Calculated properties

| crystal | space group | case | functional | result |
|---|---|---|---|---|
| ordered Si0.5Ge0.5 | Cm, #8 | under +0.75% shear between [001] and [010] | SevenNet-0 (machine-learned potential) | strain energy per atom 0.110 meV atom⁻¹; shear stress 0.213 GPa |
| ordered Mg0.25Zn0.75O | P3m1, #156 | under biaxial strain of +1% in the (0001) plane, other dimensions fixed | DFT (r2SCAN) | strain energy per atom 2.381 meV atom⁻¹; mean in-plane stress (negative in compression) 3.243 GPa |